We ran SevenNet-l3i5 (machine-learned potential) on orthorhombic Co$_{10}$NiPtAl$_4$ (Imm2) and found that its E$_{form}$ is -0.29 eV per atom.
When orthorhombic Hf$_3$Ir$_3$Co$_3$AlIn$_2$ (Imm2) is calculated with HSE, the E$_{form}$ is -0.81 eV per atom.
We ran GGA-PBEsol on orthorhombic SrAu$_2$SnS$_4$ (I222) and found that its E$_{form}$ is -0.70 eV per atom.
We ran GGA-PBEsol on BaIrCu (C2/m) and found that its E$_{form}$ is -0.02 eV per atom.
When Ti6CON (P42nm) is calculated with GGA-PBEsol, the E$_{form}$ is -1.40 eV per atom.
We ran r2SCAN-L on tetragonal ordered CuS$_{0.5}$Te$_{0.5}$ (I$\bar{4}$2d) (remark: doubtful: it includes the strain energy of another functional's geometry) and found that its E$_{form}$ is -0.17 eV per atom.
When TaNb3Cr3 (P6mm) is calculated with GGA-PBEsol, the E$_{form}$ is 0.03 eV per atom.
We ran PET-OMat-S (machine-learned potential) on cubic IrIn$_2$ (Fm$\bar{3}$m) and found that its E$_{form}$ is -0.19 eV per atom.